First-principles data

Bi1 Pt1 Te1 (space group P2_13)
functional: PET-MAD-S 1.6 (machine-learned potential)
formation enthalpy: -0.38 eV/atom

trilithium antimonide (Li3Sb) (space group P6_3/mmc), (11-20) surface plane, 11.4 Å film
functional: LAK
ionization potential: 4.32 eV
experiment: Li3Sb (α, Na3As type, P63/mmc): ionisation energy 3.9 eV (photoemissive threshold)

B3 N2 P1 (space group Imm2)
functional: rSCAN
remark: doubtful: it includes the strain energy of another functional's geometry
formation enthalpy: -0.60 eV/atom

iron tetraboride (FeB4) (space group Pnnm), (010) surface plane, 10.5 Å film
functional: WC
electronic density of states near the Fermi level (within about 0.2 eV): 0.306 states/eV per atom

Mo1 Si6 W2 (001) surface (space group Fmmm), 20.4 Å film
functional: DFT (PBEsol)
electronic density of states near the Fermi level (within about 0.2 eV): 0.306 states/eV per atom

N5 Sc4 Y1 (space group C2/m), neutral scandium vacancy (site 2 of 2), 30-atom cell
functional: DFT (PBEsol)
remark: doubtful: the moment doesn't fit the electron count, so bands are partly filled on this k-mesh
total spin magnetic moment of the cell: 1.397 μ_B
maximum spin magnetic moment on a single atom: 0.196 μ_B

sodium iodide (NaI), slab cut parallel to the (110) plane, about 11 Å thick, with Rb for the outermost Na
functional: HSE06@PBE
theoretical direct band gap: 4.010 eV

β-divanadium nitride, neutral boron in an interstitial position, 27-atom cell, N-rich
functional: MACE-MPA-0 (machine-learned potential)
energy of formation: 0.71 eV

Al9 Ba1 Fe2 (space group P6/mmm), neutral iron vacancy, 24-atom cell
functional: MS2
electronic density of states near the Fermi level (within about 0.4 eV): 0.367 states/eV per atom

As2 Ti1 W1 (space group Imm2), under +1% of biaxial strain in the (010) plane ({100} on the underlying tetragonal axes)
functional: DFT (PBEsol)
lattice parameter a: 3.359 Å
unit-cell edge length b: 3.362 Å
lattice parameter c: 11.51 Å

C1 Ta1 Ti1 (11-20) surface (space group P3m1), 7.6 Å film
functional: optB88-vdW
work function Φ: 3.58 eV

anosovite-type tritantalum pentanitride (001) surface, 5.1 Å film
functional: DFT (PBEsol)
surface energy: 2.08 J/m²